Calculated properties

* BiSbO<sub>3</sub> (space group Pna2<sub>1</sub>), ε_[100] = +1.5%, uniaxial: PBEsol strain energy 0.729 meV per atom, axial stress under uniaxial loading (tensile positive) 0.918 GPa
* LiZnPO<sub>4</sub> (space group I-4), ε_[100] = -1%, uniaxial: optB88-vdW+U strain energy 0.262 meV per atom, axial stress under uniaxial loading (tensile positive) -0.550 GPa
* LaPd2Ag3 (space group P6/mmm): PBEsol resistivity ρ at 300 K 12.8 μΩ·cm
* I<sub>2</sub>Br (space group C2), [010] axis strained by +3%, remaining dimensions unchanged: HSE12s+SOC calculated smallest direct gap 2.175 eV
* WVGe (space group P4/nmm): optB88-vdW calculated energy gap 0.00 eV
* Ca<sub>5</sub>AsP<sub>7</sub> (space group Cm): PBEsol bulk elastic modulus 56 GPa
* ZrRuCl6 (space group P31m): rVV10 bulk elastic modulus 19 GPa
* SnPbMg<sub>2</sub>SeTe<sub>3</sub> (space group Pm): PBEsol Debye temperature (elastic) 150.7 K, directionally averaged hole effective mass (harmonic mean) 0.554 mₑ